Task: estimate the DFT-PBE result for ZrAgZnC2 (space group I-4m2) (at 6 GPa) (remark: without LO-TO splitting).
Answer: highest zone-center phonon 663 cm⁻¹